First-principles data

Calculations on Ru (space group No. 225) with LDA (VWN) (remark: doubtful: it includes the strain energy of another functional's geometry) yield an energy with respect to the hexagonal close-packed structure of 118.9 meV per atom. With LDA, we obtain for hcp Zn (relaxed from Cmcm) (remark: doubtful: it includes the strain energy of another functional's geometry) an energy with respect to the hexagonal close-packed structure of 0.03 meV per atom.